Simulation summary

Formula; Symmetry; Method; Computed smallest valence-to-conduction band gap at the same k-point [eV]
S1 Sr3 Te2; P-3m1; M08-HX; 5.132
Sn6SiO8; F-43m; HSE06; 2.617